Q: What does r²SCAN on HSE06 geometries give for a Li-on-Mg substitution in rock-salt magnesia (charge +1, spin 1, about Cs symmetry, nucleus: Li with 6 O at 1.96 to 2.31 Å, part of the defect, 2.31 Å from the atom with the most spin) (remark: HSE06, which gave the structure, may spread the hole too far)?
A: The ⁷Li Fermi contact coupling A_iso is -3.02 MHz, the anisotropic ⁷Li hyperfine constant b (A∥ = a + 2b) is 0.38 MHz, the e²qQ/h for ⁷Li is -0.07 MHz and the spin-up minus spin-down electron count in the atom's Voronoi cell is -0.003 electrons.